Calculations on an As atom (bonded to 2 Ga at 2.52 Å and 2 In at 2.58 to 2.66 Å; 3.0 Å from the defect's centre; 6.8 Å into the In0.5Ga0.5As from the interface) at interstitial H (charge +1; 9.0 Å into the In0.5Ga0.5As from the interface) in a stack of Al$_{2}$O$_{3}$ on In$_{0.5}$Ga$_{0.5}$As(001) (As-term.) with HSE06 (remark: one small model of the interface; the alloy is an ordered stand-in) yield an intrinsic-atomic-orbital (IAO) charge of As (ground state) of -0.16 e.